We ran PBEsol ΔSCF on r2SCAN+rVV10 geometries on a surface Hf atom (bonded to 4 F and 4 O; 2.2 Å below the adsorbate-free surface's top heavy atom) beside intact adsorbed acetic acid on fluorinated monoclinic HfO2(-111), with 18.3 F per nm² (coverage 0.76 per nm²) (remark: its lab check passed, but had no case like this; the surface is metastable, as it has a lower form; a bond of the surface opens; less sure for a transition metal in a compound) and found that its core-level Hf 4f7/2 binding-energy shift (relative to the substrate's own line) is 0.87 eV.

When an O atom (bonded to 1 In, 1 Ga and 1 Zn; to 2 In and 1 Zn without the defect; 3.65 Å from the defect) at an O vacancy (charge 0; the missing O was bonded to 2 In, 1 Ga and 1 Zn; nearest metals In at 2.0 Å, In at 2.1 Å, Ga at 2.4 Å, Zn at 2.4 Å and In at 3.2 Å) in glassy InGaZnO$_4$ is calculated with LAK on r2SCAN geometries (remark: such values missed their lab check; a learned potential made the glass; the sign means little, as η is near 1), the quadrupole coupling C_Q of ¹⁷O is 4.91 MHz.

When an O atom (in a molecule with no bond to the surface; bonded to H and P; donating an H bond to O; one of 2 alike) of intact adsorbed BuPO3H2 on α-cristobalite SiO$_2$(101) surface with 4.9 single silanol groups per nm² (at a coverage of 0.61/nm²) is calculated with r2SCAN+rVV10, the bond length O-H is 0.99 Å, the bond length O-P is 1.57 Å, the hydrogen-bond length from H to its acceptor (donated to O) is 1.65 Å and the height above the adsorbate-free surface's top heavy atom is 1.7 Å.

When the reaction Ta-O + HF → Ta-F + H-O of one molecule with one Ta-O bond in Ta$_2$O$_5$ with an amorphous structure (for cleavage of one 2.06 Å bond selected for a low transition-state energy, where the attacked Ta has 5 O neighbors and the departing O has 2 Ta neighbors, with an Ta–O–Ta angle of 139°) is calculated with r2SCAN+rVV10 (remark: a learned potential made the glass; other bonds change too; the attacked bond doesn't fully break), the zero-point correction to the reaction energy (from the free gas and the empty glass) is 0.10 eV.

We ran RPBE on Al-doped Σ9 (221)[1$\bar{1}$0] symmetric tilt grain boundary of fcc Ir (one impurity atom per 0.89 nm²) (remark: the same calculation in r2SCAN missed its lab check) and found that its segregation energy from a substitutional site in bulk Ir (negative if bound) (most stable site) is -0.13 eV.

When a Zn atom (bonded to 4 O at 1.95 to 2.00 Å) (the lower in coupling of 2 such) in amorphous In-Zn oxide (In:Zn = 1:2) (defect-free, quenched sample 1) is calculated with r2SCAN (remark: such values missed their lab check; a learned potential made the glass), the quadrupole coupling C_Q of ⁶⁷Zn is -13.4 MHz and the field-gradient asymmetry η is 0.42.

We ran CCSD(T)//ωB97X-D3(BJ) on the gas-phase dissociative electron attachment e⁻ + V(NMe2) → V⁻ + NMe2 (remark: not checked against measurements) and found that its thermochemical threshold energy at 0 K is 2.61 eV.

When the etch step (*Si)2(*SiCl)SiCl + HF(g) → (*Si)2(*SiCl)SiF + HCl(g) (HF replacing Cl) on Si(100)-(2×1), with one Cl on each dimer atom (1.18 nm² cell) is calculated with transition-state theory on r2SCAN+rVV10 (remark: this method missed its lab check on barriers), the log10 of the rate of crossing the barrier in s⁻¹ (from the gas at 1 Torr, per free site, 25 °C) is -10.8, the log10 of the rate of crossing the barrier in s⁻¹ (from the gas at 1 Torr, per free site, 250 °C) is -4.9, the log10 of the rate of crossing the barrier in s⁻¹ (from the gas at 1 Torr, per free site, 600 °C) is -1.7, the log10 of the rate constant of crossing the barrier in s⁻¹ (from the adsorbed state, 25 °C) is -5.5 and the log10 of the rate constant of crossing the barrier in s⁻¹ (from the adsorbed state, 250 °C) is 1.3.

We ran PBEsol ΔSCF on r2SCAN+rVV10 geometries on an S atom (bonded to 2 C, and to Ru of the surface) of intact adsorbed thiophene on Ru(0001) surface with a 1/4 ML p(2×2) oxygen adlayer in hcp hollow sites (at a coverage of 0.99/nm²) (remark: not checked against measurements; partly dissociated, with a bond stretched by over 18%; a bond of the surface opens) and found that its core-level S 2p3/2 binding-energy shift (relative to S bonded to 2 C in gaseous thiophene, after adding the adsorbate-free surface's work function) is -2.08 eV.

We ran r2SCAN ΔSCF on r2SCAN+rVV10 geometries on a C atom (bonded to 2 H, O and C; one of 3 alike) of gaseous triethoxoaluminium (Al(OEt)3) (isolated molecular species) (remark: its lab check passed, but lacked some of these elements) and found that its core-level C 1s binding energy (from the vacuum level, calibrated to one measured line) is 292.03 eV, its core-level C 1s binding-energy shift (relative to C bonded to 4 H in gaseous CH4) is 1.19 eV, its initial-state part of the C 1s shift (relative to C bonded to 4 H in gaseous CH4) is 1.81 eV and its final-state (screening) part of the C 1s shift (relative to C bonded to 4 H in gaseous CH4) is -0.62 eV.

We ran ωB97M-V//ωB97X-D3(BJ) on the gas-phase dissociation HfCpCl3 → HfCpCl2 + Cl (remark: not checked against measurements) and found that its bond dissociation energy at 0 K is 5.06 eV.

When Ga-N bond breaking by HF(aq) in GaN modeled as a GaCl$_2$(H$_2$O)-NH$_2$ cluster (extra explicit waters: 3, etchant: 1 M, path: new group binds to the metal first) is calculated with PBE0-D3(BJ)/SMD//B3LYP-D4 (remark: this method missed its lab check; the metal has fewer neighbors than in many solids, so may react far more easily than its film; the metal may hold too few waters; ωB97M-V's barriers on metals are below measured ones), the Gibbs energy barrier at 25 °C (largest rise from the reactants or any minimum reached first) is 49.4 kJ/mol and the log10 of the Eyring rate per bond in s⁻¹ (25 °C, 1 mol/L of etchant) is 4.1.

When a hydrogen–strontium defect pair (H$_\text{i}$–Sr$_\text{Hf}$) in ordered Hf$_{0.5}$Zr$_{0.5}$O$_2$ (Pc) (polar o-phase, Hf/Zr on alternating (001) planes, q = -1, defect point group C1) is calculated with PBEsol at r2SCAN's lattice, the bond length H-O (at the defect) is 0.989 Å and the distance H···O (to the nearest acceptor that the defect's H faces) is 1.887 Å.

When non-polar orthorhombic (Pbcn) HfO2 with Sn on 25% of the cation sites (stress-free, one quasi-random Hf24Sn8O64 cell) is calculated with r2SCAN+rVV10, the effective coordination number of Sn is 5.9, the mean bond length of Sn is 2.067 Å, the effective coordination number of Hf is 5.8, the mean bond length of Hf is 2.080 Å, the effective coordination number of O is 2.9 and the mean bond length of O is 2.077 Å.

We ran r2SCAN on TiSi$_2$ (titanium disilicide) (Fddd) (C54 crystal, b axis shortest and c longest, stretched parallel to [001], all but the axial stress relaxed) (remark: this method missed its lab check; in r2SCAN an instability sets in before the peak) and found that its ideal tensile strength (first peak of the true stress) is 31.2 GPa and its ratio of the ideal strength to the Young's modulus is 0.074.

We ran r2SCAN+rVV10 on a top Zn atom (originally bonded to 3 O) carrying 2 Cl and 1 THF (the surface has 2 H on its O atoms) on bare wurtzite ZnO(10-10) (1.34 nm² cell) (remark: a state may be metastable) and found that its Bader charge of the Zn atom is 1.30 e, its total Bader charge of the ligands is -1.23 e, its outward displacement of the Zn atom is 1.81 Å, its length of the Zn atom's shortest bond to the surface is 2.08 Å and its number of the Zn atom's remaining bonds to the surface is 2.